Simulation summary

## tetragonal AgCuSn (I4/mmm), -1.2% uniaxial strain along [110]
PET-OMAD-S (machine-learned potential) results
strain energy: 0.657 meV per atom
applied uniaxial stress (σ > 0 for tension): -1.030 GPa

## tetragonal Ti2Ru3RhAl2 (P4/mmm), +2% biaxial strain in the (001) plane
r²SCAN results
remark: doubtful
strain energy: 14.24 meV per atom

## theta-tantalum nitride, -3% biaxial strain in the (0001) plane
PET-MAD-S 1.6 (machine-learned potential) results
strain energy: 44.13 meV per atom
mean in-plane stress (negative in compression): -23.54 GPa

## HfZrTiTe6 (P3m1), -0.75% biaxial strain in the (0001) plane
PBE+D3(BJ) results
strain energy: 0.862 meV per atom
mean in-plane stress (negative in compression): -0.675 GPa

## orthorhombic Na4TiP2O9 (Cmme), +2% uniaxial strain along [001], other dimensions held
PET-OMAD-S (machine-learned potential) results
strain energy: 1.491 meV per atom
applied uniaxial stress (σ > 0 for tension): 1.871 GPa

## CoCu (P-6m2), +1.6% biaxial strain in the (10-10) plane, other dimensions held
MEAM (force field) results
strain energy: 7.682 meV per atom
mean in-plane stress (negative in compression): 6.334 GPa

## tetragonal CaNi2P2 (I4/mmm), +1.2% uniaxial strain along [001]
MACE-MPA-0 (machine-learned potential) results
strain energy: 0.866 meV per atom
applied uniaxial stress (σ > 0 for tension): 1.590 GPa

## trigonal BaSr2O3 (P-3m1), -2% uniaxial strain along [0001]
GGA-PBEsol results
strain energy: 2.820 meV per atom
applied uniaxial stress (σ > 0 for tension): -2.333 GPa

## B1 cesium fluoride, +3% biaxial strain in the (001) plane, other dimensions held
MACE-MPA-0 (machine-learned potential) results
strain energy: 7.435 meV per atom
mean in-plane stress (negative in compression): 1.279 GPa

## ZnMn2Se4 (Fd-3m), -1% biaxial strain in the (001) plane
CHGNet 0.3.0 (machine-learned potential) results
strain energy: 0.331 meV per atom
mean in-plane stress (negative in compression): -0.372 GPa

## trigonal MgNi2O3 (P-3m1), -1% biaxial strain in the (0001) plane
PET-OMat-S (machine-learned potential) results
strain energy: 2.036 meV per atom
mean in-plane stress (negative in compression): -3.456 GPa

## monoclinic ordered Cd0.75Zn0.25Te0.5Se0.5 (Pm), -1.5% biaxial strain in the (001) plane
Stillinger-Weber (force field) results
strain energy: 3.954 meV per atom
mean in-plane stress (negative in compression): -1.449 GPa